Simulation summary

According to hybrid DFT (HSE06), AuKPb (P6_3/mmc) has a formation enthalpy of -0.11 eV per atom.

According to DFT (r2SCAN), CsRe(PO4)2 (P-3) has a formation enthalpy of -2.17 eV per atom.